W(110) (clean surface), MoOF4 adsorbed on a full inhibitor layer of butanethiol (bound by BuSH → C4H9S* + ½ H2; 6.1 per nm²), less one molecule per cell,, 1.48 nm² cell / transition-state theory on r2SCAN+rVV10 (remark: not checked against measurements; it binds more strongly between the inhibitors; the adsorbed precursor is ionized, so this holds only at about one per cell; the reference layer relaxed to a lower form; with estimated vibrations) / Arrhenius desorption activation energy of the intact molecule at 400 °C: 1.63 eV / lg(A/s⁻¹) for desorption of the undissociated molecule, T = 400 °C: 15.9 / log10 of the rate constant for non-dissociative desorption in s⁻¹ at 250 °C: 0.2 / log10 of the rate constant for non-dissociative desorption in s⁻¹ at 400 °C: 3.7 / log10 of the rate constant for non-dissociative desorption in s⁻¹ at 550 °C: 5.9
Cu(111) (clean surface), reaction CoCp(CO)2 → Co(C5H5)(CO)* + CO* (CoCp(CO)2 = dicarbonyl(cyclopentadienyl)cobalt) at a full inhibitor layer of acetylacetone (enol) (bound by Hacac → C5H7O2* + ½ H2; 2.7 per nm²), 1.48 nm² cell / rev-vdW-DF2//r2SCAN+rVV10 (remark: not checked against measurements; a higher saddle may lie on the way; the inhibitors move aside, over an unknown barrier) / apparent activation energy relative to the separated reactants: -0.02 eV / ΔE‡ (from the adsorbed state): 0.30 eV / shift of the transition-state energy by the inhibitor, inhibited less uninhibited surface, each at its best site: 0.58 eV
amorphous SiO2 with 4.1 OH per 100 Å² of surface, reaction O-[C3H9Si]* + AlH3(NMe3) → O-AlH2(NMe3)* + [C3H9Si]H (AlH3(NMe3) = trihydrido(trimethylamine)aluminium) at a full inhibitor layer of (dimethylamino)trimethylsilane (bound by SiMe3(NMe2) + H* → SiC3H9* + C2H7N; 2.8 per nm²), 1.45 nm² cell, gas at 10 Pa / transition-state theory on r2SCAN+rVV10 (remark: not checked against measurements; one patch of a glass that a learned potential made; the slab has a lower form; with estimated vibrations) / log10 of the site-normalised net rate (s⁻¹) at 150 °C, parallel reactions not considered: -8.4 / log10 of the site-normalised net rate (s⁻¹) at 250 °C, parallel reactions not considered: -7.0 / log10 of the site-normalised net rate (s⁻¹) at 350 °C, parallel reactions not considered: -6.0
amorphous HfO2 with 6.7 OH per 100 Å² of surface, tricarbonyl(cycloheptatriene)molybdenum adsorbed, 1.19 nm² cell / rev-vdW-DF2//r2SCAN+rVV10 (remark: not checked against measurements; one patch of a glass that a learned potential made) / molecular adsorption energy, E(surface + molecule) − E(surface) − E(molecule): -0.99 eV
pristine (100) surface of TiN, reaction [C6H6N]* + Si2Cl6 → Cl* + [C6H6N]Si(SiCl3)Cl2 at a full inhibitor layer of aniline (bound by aniline → C6H6N* + ½ H2; 4.5 per nm²), 1.78 nm² cell / optB88-vdW//r2SCAN+rVV10 (remark: not checked against measurements; a higher saddle may lie on the way) / apparent activation energy relative to the separated reactants: 2.09 eV
Ru(0001) with a (2×2) overlayer of 0.25 ML O in hcp hollow sites, MoO2Cl2 adsorbed on a full inhibitor layer of butanethiol (bound by BuSH → C4H9S* + ½ H2; 5.7 per nm²), less one molecule per cell,, 1.76 nm² cell / transition-state theory on optB88-vdW//r2SCAN+rVV10 (remark: not checked against measurements; it binds more strongly between the inhibitors; rates may be too high at low temperature; the reference layer relaxed to a lower form; with estimated vibrations) / Arrhenius desorption activation energy of the intact molecule at 400 °C: 0.51 eV / log10 of the rate constant for non-dissociative desorption in s⁻¹ at 250 °C: 11.5 / log10 of the rate constant for non-dissociative desorption in s⁻¹ at 400 °C: 12.6
amorphous MoO3, OH coverage 4.1 nm⁻² (native MoOx model), reaction [C2H5O]* + MoO2Cl2 → Cl* + [C2H5O]MoO2Cl at a full inhibitor layer of ethanol (bound by EtOH + OH* → C2H5O* + H2O; 3.4 per nm²), 1.46 nm² cell, gas at 10 Pa / transition-state theory on r2SCAN+rVV10 (remark: not checked against measurements; a structure isn't fully relaxed; from a constrained structure, not a true saddle; one patch of a glass that a learned potential made; with estimated vibrations) / log10 of the site-normalised net rate (s⁻¹) at 250 °C, parallel reactions not considered: 2.6 / log10 of the site-normalised net rate (s⁻¹) at 400 °C, parallel reactions not considered: 1.8 / log10 of the site-normalised net rate (s⁻¹) at 550 °C, parallel reactions not considered: 1.3